Crystal  Symmetry  Case  Theory  Remark  Seebeck coefficient at 600 K and a carrier concentration of 1e+18 cm⁻³ [μV/K]  Seebeck coefficient at 600 K and a carrier concentration of 1e+19 cm⁻³ [μV/K]  Seebeck coefficient at 600 K and a carrier concentration of 1e+20 cm⁻³ [μV/K]  Seebeck coefficient at 600 K and a carrier concentration of 1e+21 cm⁻³ [μV/K]
Hg2SnSiP4  I-4, no. 82  holes  r²SCAN+SOC  The undoped crystal's own electrons and holes change the coefficient by 10 μV/K or more up to 10¹⁸ per cm³ at 900 K, and the second set's often at heavier doping and lower temperature too. Those values hang on the gap, and on giving electrons and holes the same relaxation time. r2SCAN usually makes a gap too narrow. HSE06 gives these bands a gap of 1.17 eV  647  450  260  106